We ran LAK on O_i in a supercell of m-ZrO₂(010) between TiN(001) electrode slabs (interface 2, 2.1 Å from the electrode's surface plane, 9.2×10¹³ /cm²) (remark: one site in one model; the defect moves or rebonds away from this site; includes a wider rearrangement of the stack; only its sign was checked against measurements) and found that its shift of the metal/oxide barrier for electrons (positive toward higher effective work function) is 0.13 eV.
When 4H-SiC(0001), with one OH on each top Si atom, after replacing 6.1 OH per nm² by F (0.98 nm² cell) is calculated with r2SCAN+rVV10 (remark: on the hexagonally stacked one of this polytype's two terraces; the starting surface has a lower form), the mean net atomic charge (Bader) before modification, surface Si that gains 1 added F neighbors is 3.03 e, the mean net atomic charge (Bader) after modification, surface Si with 1 added F neighbors is 3.04 e, the avg. Si-C back bond length, surface before modification, intact bonds, surface Si with 1 added F is 1.877 angstrom and the mean Si–C back-bond length after modification, intact back bonds of surface Si bonded to 1 added F is 1.871 angstrom.
We ran r2SCAN on B-substituted Al₀.₇₅Sc₀.₂₅N in the layered hexagonal phase, kept flat, with B at 2.08% cation-site occupancy (fully relaxed Al₃₅Sc₁₂BN₄₈ supercell, one special quasi-random structure) (remark: not checked against measurements) and found that its energy relative to the wurtzite-type (B4) structure is 127.2 meV per formula unit.
When PdAl2 (Fm-3m) is calculated with TASK (remark: not checked against measurements), the ρ₀ × λ, isotropic constant electron mean free path is 7.92 ×10⁻¹⁶ Ω m².
When P42/nmc tetragonal ZrO₂ containing 6.25% gallium and 6.25% tantalum on the metal sites (fully relaxed Zr₂₈Ga₂Ta₂O₆₄ supercell, one special quasi-random structure) is calculated with r2SCAN+rVV10 (remark: this method missed its lab check), the relative energy with respect to the ferroelectric Pca2_1 phase is 1.0 meV per formula unit.
We ran LAK on r2SCAN geometries on bulk SiGe (F-43m) in which 3.12% of the silicon sites are occupied by bismuth (impurity density 7.3×10²⁰ cm⁻³) (chemically ordered alloy, periodic neutral impurities, r2SCAN lattice of the undoped host, spin-orbit coupling neglected) (remark: the same calculation in HSE06 missed its lab check) and found that its calculated doping-induced band gap change between the host-like band edges is -0.071 eV.
When an O atom (bonded to 1 In and 2 Ga at 1.85 to 2.18 Å) in InGaZnO₄ (amorphous, low density, 5.24 g/cm³) (pristine structure from quench run 3) is calculated with r2SCAN (remark: such values missed their lab check; a learned potential made the glass), the oxygen-17 quadrupolar coupling C_Q is 4.33 MHz and the quadrupolar asymmetry parameter ηQ is 0.39.
We ran transition-state theory on HSE06-D3(BJ)//r2SCAN+rVV10 on the reaction O-H* + Ru(EtCp)2 → O-Ru(EtCp)* + EtCpH (Ru(EtCp)2 = bis(ethylcyclopentadienyl)ruthenium) on β-Si₃N₄(0001) with 6.0 OH/nm² and 6.0 NH/nm² (1.50 nm² supercell, gas pressure 10 Pa) (remark: r2SCAN+rVV10 missed its lab check on sticking probabilities; the slab has a lower form) and found that its log10 of the net rate per site in s⁻¹ at 150 °C, ignoring competing reactions is -18.6, its log10 of the net rate per site in s⁻¹ at 250 °C, ignoring competing reactions is -14.1, its log10 of the net rate per site in s⁻¹ at 350 °C, ignoring competing reactions is -11.0 and its log10 of the net rate per site in s⁻¹ at 450 °C, ignoring competing reactions is -8.9.
We ran rev-vdW-DF2 on AsH₃ on unpassivated RuAl(110) (molecularly adsorbed at 1.00 per nm²) (remark: at best metastable, as a reacted form is lower in r2SCAN+rVV10) and found that its minimum As-Ru distance between adsorbate As and surface Ru is 2.44 angstrom.
When the reaction O-H* + Ru(tmm)(CO)3 → O-Ru(CO)3(tmm·H)* (Ru(tmm)(CO)3 = tricarbonyl(trimethylenemethane)ruthenium) at a full inhibitor layer of 1,3-dimethylimidazol-2-ylidene (bound by IMe + H* → C5H9N2*; 0.7 per nm²) on a-SiO₂ with an OH site density of 4.1 sites/nm² (1.45 nm² supercell, gas pressure 10 Pa) is calculated with transition-state theory on rev-vdW-DF2//r2SCAN+rVV10 (remark: not checked against measurements; one patch of a glass that a learned potential made; the product can fall back, so it assumes a further step that takes 1 s; the slab has a lower form; with estimated vibrations), the log10 of the net rate per site in s⁻¹ at 150 °C, ignoring competing reactions is -11.6, the log10 of the net rate per site in s⁻¹ at 250 °C, ignoring competing reactions is -12.1 and the log10 of the net rate per site in s⁻¹ at 350 °C, ignoring competing reactions is -12.5.
We ran HSE06 ΔSCF on r2SCAN+rVV10 geometries on a Br atom (bonded to Hf of the surface; accepting an H bond from O) of reacted HfBr4 (split into Br3Hf (on Hf and O) and Br (on Hf)) on hydroxylated monoclinic HfO2(-111), with 2.3 terminal OH and 2.3 bridging OH per nm² (coverage 0.76 per nm²) (remark: its lab check passed, but had no case like this; other products may be lower) and found that its Br 3d5/2 core ionization energy (relative to the vacuum level of the surface with no adsorbate, calibrated using one experimental peak) is 73.03 eV.
We ran CCSD(T)//ωB97X-D3(BJ) on dissociative electron attachment to gas-phase SnHBr₂ yielding H⁻ and SnBr₂ (remark: not checked against measurements) and found that its 0 K thermochemical threshold energy is 0.34 eV.